Computed values

At the optB88-vdW on rev-vdW-DF2 geometries level, an ordered monolayer of the alkyne C10H18 (Si-H* + R-C≡CH → Si-CH=CHR*, R = octyl) on Si(111), with one H on each top Si atom (3.91 molecules per nm², 2 per cell) (remark: not checked against measurements) shows a reaction energy per molecule (from the uncoated surface and the gas, negative if favourable) of -2.91 eV.
At the optB88-vdW on rev-vdW-DF2 geometries level, an ordered monolayer of the thiol C2H6S (R-SH → RS* + ½ H2, R = ethyl) on clean copper (100) surface (5.26 molecules/nm², 2 per cell) (remark: not checked against measurements; without the metal adatoms that real thiolates bind) shows a reaction energy per molecule (from the uncoated surface and the gas, negative if favourable) of -1.51 eV.
According to optB88-vdW on rev-vdW-DF2 geometries, an ordered monolayer of the sulfonic acid C8H18O3S (R-SO3H → RSO3* + ½ H2, R = octyl) on clean ruthenium (0001) surface (3.17 molecules/nm², 1 per cell) (remark: not checked against measurements) has a reaction energy per molecule (from the uncoated surface and the gas, negative if favourable) of -2.56 eV.
At the r²SCAN+rVV10 on rev-vdW-DF2 geometries level, an ordered monolayer of the phosphonic acid C8H19O3P (R-PO(OH)2 → RPO3* + H2, R = octyl) on clean cobalt (0001) surface (4.76 molecules/nm², 1 per cell) (remark: not checked against measurements) shows a reaction energy per molecule (from the uncoated surface and the gas, negative if favourable) of -2.54 eV and a work function of the uncoated surface of 5.12 eV.
According to optB88-vdW on rev-vdW-DF2 geometries, an ordered monolayer of the thiol C6H6S (R-SH → RS* + ½ H2, R = phenyl) on bare TiN(100) (3.74 molecules per nm², 1 per cell) (remark: not checked against measurements) has a reaction energy per molecule (from the uncoated surface and the gas, negative if favourable) of -1.78 eV.
According to r²SCAN+rVV10 on rev-vdW-DF2 geometries, an ordered monolayer of the carboxylic acid C12H24O2 (R-COOH → RCOO* + H*, R = undecyl, H* on a surface anion) on bare (0001) surface of α-Al<sub>2</sub>O<sub>3</sub> (2.56 molecules/nm², 1 per cell) (remark: not checked against measurements) has a reaction energy per molecule (from the uncoated surface and the gas, negative if favourable) of -2.99 eV.
At the rev-vdW-DF2 level, an ordered monolayer of the silanetriol C11H26O4Si (O-H* + R-Si(OH)3 → O-Si(OH)2R* + H2O, R = 11-hydroxyundecyl) on OH-terminated α-cristobalite SiO<sub>2</sub>(101) (single silanols, 4.9 nm⁻²) (4.9 molecules/nm², 2 per cell) (remark: not checked against measurements; the silanes aren't cross-linked) shows a reaction energy per molecule (from the uncoated surface and the gas, negative if favourable) of -1.66 eV and a reaction energy per area (from the uncoated surface and the gas, negative if favourable) of -8.1 eV/nm².
At the BEEF-vdW on rev-vdW-DF2 geometries level, an ordered monolayer of the thiol C11H24S (R-SH → RS* + ½ H2, R = undecyl) on bare Mo(110) (4.77 molecules per nm², 1 per cell) (remark: not checked against measurements) shows a reaction energy per molecule (from the uncoated surface and the gas, negative if favourable) of -2.82 eV and a work function of the uncoated surface of 4.79 eV.
According to r²SCAN+rVV10 on rev-vdW-DF2 geometries, an ordered monolayer of the carboxylic acid C5H10O2 (R-COOH → RCOO* + ½ H2, R = butyl) on clean tantalum (110) surface (5.21 molecules/nm², 2 per cell) (remark: not checked against measurements; a carboxylate has bent over, and binds through its carbon too) has a reaction energy per molecule (from the uncoated surface and the gas, negative if favourable) of -3.37 eV.
At the optB88-vdW on rev-vdW-DF2 geometries level, an ordered monolayer of the phosphonic acid C4H11O3P (R-PO(OH)2 → RPO3H* + H*, R = butyl, H* on a surface anion) on bare wurtzite ZnO(10-10) (3.98 molecules/nm², 2 per cell) (remark: not checked against measurements; a proton has passed between the heads, so the equation gives their average form) shows a reaction energy per molecule (from the uncoated surface and the gas, negative if favourable) of -3.42 eV.
At the rev-vdW-DF2 level, an ordered monolayer of the thiol C12H26S (R-SH → RS* + ½ H2, R = dodecyl) on clean silver (111) surface (3.97 molecules/nm², 2 per cell) (remark: not checked against measurements; without the metal adatoms that real thiolates bind) shows a reaction energy per molecule (from the uncoated surface and the gas, negative if favourable) of -1.62 eV and a reaction energy per area (from the uncoated surface and the gas, negative if favourable) of -6.5 eV/nm².
At the r²SCAN+rVV10 on rev-vdW-DF2 geometries level, an ordered monolayer of the thiol C12H23F3S (R-SH → RS* + H*, R = 12,12,12-trifluorododecyl, H* on a surface anion) on bare (001) surface of the monoclinic polymorph of WO<sub>3</sub> (1.84 molecules/nm², 1 per cell) (remark: not checked against measurements; protons moved, so the layer isn't quite the equation's product) shows a reaction energy per molecule (from the uncoated surface and the gas, negative if favourable) of -1.94 eV.